Computed values

HfTa2SnSe8 (P2/m) | rev-vdW-DF2 | E_f: -0.81 eV per atom
CdZn4Se3Te2 (Cm) | PBEsol | E_f: -0.52 eV per atom